Computed values

- Sc5InGaN7 (R3m): PBEsol (remark: doubtful: the gap is so narrow that the bands may be inverted) reciprocal of the direction-averaged inverse hole effective mass 0.480 m_0
- ordered Ba0.5Sr0.5Tl2S2 (P2/m): rVV10 reciprocal of the direction-averaged inverse hole effective mass 0.373 m_0
- CsKH2Br4 (I422): SCAN (remark: doubtful) reciprocal of the direction-averaged inverse hole effective mass 1.133 m_0
- ordered Cs2Rb0.5K0.5Sb (P-62m): PBEsol (remark: doubtful: the gap is so narrow that the bands may be inverted) reciprocal of the direction-averaged inverse hole effective mass 1.173 m_0
- Cs2PbF6 (Fm-3m): LDA (remark: doubtful) reciprocal of the direction-averaged inverse hole effective mass 6.355 m_0
- CaGe2Te3 (Immm): TASK (remark: doubtful) reciprocal of the direction-averaged inverse hole effective mass 0.146 m_0
- ordered MoSSe0.5Te0.5, 2D form: r2SCAN+rVV10 (remark: doubtful) reciprocal of the direction-averaged inverse hole effective mass 0.650 m_0
- C16H12O2Se9 (P-1), lattice fixed to that of C16H12O2S9: LDA reciprocal of the direction-averaged inverse hole effective mass 1.646 m_0
- C5FeSe5 (C2/c), -1% biaxial strain in the (100) plane: rVV10 reciprocal of the direction-averaged inverse hole effective mass 1.426 m_0, E(ε) − E(0) 0.229 meV atom⁻¹, mean biaxial stress (tension positive) -0.154 GPa
- calcium molybdate (I41/a), at 16 GPa: SCAN (remark: doubtful) reciprocal of the direction-averaged inverse hole effective mass 2.827 m_0
- C6H3Cl3 (C2/c), at 1 GPa: r2SCAN+D3(BJ) reciprocal of the direction-averaged inverse hole effective mass 1.642 m_0
- C10H24Cu2N4O8 (P-1), at 4 GPa: TPSS (remark: not the ground state; doubtful) reciprocal of the direction-averaged inverse hole effective mass 3.192 m_0
- epsilon-molybdenum(VI) oxide, shear strain of +1.5% between the [100] and [010] directions: vdW-DF-C09 (remark: doubtful) reciprocal of the direction-averaged inverse hole effective mass 1.634 m_0
- ordered Mg0.4Cd0.4Zn0.2S (R3m): PBEsol (remark: doubtful) reciprocal of the direction-averaged inverse hole effective mass 0.763 m_0
- 33R-SiC (R3m), +1.2% biaxial strain in the (10-10) plane: PBEsol reciprocal of the direction-averaged inverse hole effective mass 0.690 m_0, E(ε) − E(0) 4.934 meV atom⁻¹, mean biaxial stress (tension positive) 6.314 GPa [experiment: unstrained SiC (phase not stated): hole mass 1 m_e (mean value)]
- C12H10Cl2ZnN2O4 (P-1), lattice fixed to that of C12H10Cl2HgN2O4: r²SCAN (remark: doubtful) reciprocal of the direction-averaged inverse hole effective mass 3.785 m_0